Task: estimate the r²SCAN+rVV10 result for a C atom (bonded to 3 H and C) of intact adsorbed BuNH2 on hydroxylated (-111) surface of monoclinic HfO2 with 2.3 terminal and 2.3 bridging OH groups per nm² (adsorbed at a surface density of 0.76 × 10¹⁴ per cm²).
Answer: shortest C–H bond 1.09 Å, C-H bond length (max) 1.10 Å, d(C–C) 1.52 Å and height h above the top non-H atom of the adsorbate-free slab 2.4 Å

Q: What does r²SCAN+rVV10 give for a C atom (in C4H12N2Zr; bonded to 3 H and N; one of 4 alike) of the adsorbed product of the step O-H* + O-Zr(NMe2)3* → (O)2Zr(NMe2)2* + HNMe2 (earlier: Zr(NMe2)4 binds at O-H and loses NMe2 as HNMe2) on am-SiO2 with a surface OH concentration of 4.1 per nm² (adsorbed at a surface density of 0.69 × 10¹⁴ per cm²) (remark: one small patch, and a learned potential made the glass; the surface is metastable, as it has a lower form; the product may have lower forms)?
A: The shortest C–H bond is 1.09 Å, the C-H bond length (max) is 1.10 Å, the interatomic distance between bonded C and N atoms is 1.44 Å and the height h above the top non-H atom of the adsorbate-free slab is 3.2 Å.

Task: estimate the r²SCAN+rVV10 result for a C atom (bonded to 3 H and Hf, and to Ru of the surface) of intact adsorbed HfCp2Me2 on (2×2)-O_hcp/Ru(0001) at θ_O = 0.25 (adsorbed at a surface density of 0.99 × 10¹⁴ per cm²) (remark: at best metastable, as a reacted form is lower).
Answer: shortest C–H bond 1.09 Å, C-H bond length (max) 1.11 Å, interatomic distance between bonded C and Hf atoms 2.35 Å, adsorbate–surface C–Ru bond length 2.15 Å and height h above the top non-H atom of the adsorbate-free slab 1.0 Å

Q: What does r²SCAN+rVV10 give for a C atom (bonded to 3 H and C) of intact adsorbed acetic acid on bare amorphous InGaZnO4 (coverage 0.86 per nm²) (remark: one small patch, and a learned potential made the glass; at best metastable, as a reacted form is lower)?
A: The shortest C–H bond is 1.09 Å, the C-H bond length (max) is 1.10 Å, the d(C–C) is 1.50 Å and the height h above the top non-H atom of the adsorbate-free slab is 1.6 Å.

Task: estimate the r²SCAN+rVV10 result for a C atom (bonded to 3 H and C; C-C 1.50 Å) of intact adsorbed acetylacetone (enol) on bare Ir(111) (coverage 0.98 per nm²).
Answer: shortest C–H bond 1.09 Å, C-H bond length (max) 1.10 Å and height h above the top non-H atom of the adsorbate-free slab 2.9 Å

Q: What does r²SCAN+rVV10 give for a C atom (in C9H24HfN3; bonded to 2 H, N and C; one of 3 alike) of the adsorbed product of the step N-H* + Hf(NEtMe)4 → N-Hf(NEtMe)3* + HNEtMe on Si(100)-2×1 surface saturated with H–Si–Si–NH2 dimers, all oriented the same way within a row (adsorbed at a surface density of 0.85 × 10¹⁴ per cm²) (remark: the product may have lower forms)?
A: The shortest C–H bond is 1.10 Å, the C-H bond length (max) is 1.11 Å, the interatomic distance between bonded C and N atoms is 1.46 Å, the d(C–C) is 1.53 Å and the height h above the top non-H atom of the adsorbate-free slab is 2.2 Å.

Q: What does r²SCAN+rVV10 give for a C atom (bonded to 3 H and N; C-N 1.45 Å; one of 7 alike) of intact adsorbed Zr(NMe2)4 on amorphous Si3N4 bearing 4.3 NH2 groups and 4.3 NH groups per square nanometer (adsorbed at a surface density of 0.86 × 10¹⁴ per cm²) (remark: one small patch, and a learned potential made the glass; the surface is metastable, as it has a lower form; partly dissociated, with a bond stretched by over 18%; a bond of the surface opens)?
A: The shortest C–H bond is 1.09 Å, the C-H bond length (max) is 1.10 Å and the height h above the top non-H atom of the adsorbate-free slab is 2.0 Å.

Q: What does r²SCAN+rVV10 give for a C atom (in CH3; bonded to 3 H, and to O of the surface) of reacted CH2 (turned into CH3 (with H from the slab, on O)) on hydroxylated alpha-phase Al2O3 (0001) with 15.3 × 10¹⁴ bridging OH groups per cm² (adsorbed at a surface density of 0.73 × 10¹⁴ per cm²) (remark: other products may be lower)?
A: The shortest C–H bond is 1.09 Å, the C-H bond length (max) is 1.10 Å, the adsorbate–surface C–O bond length is 1.41 Å and the height h above the top non-H atom of the adsorbate-free slab is 1.4 Å.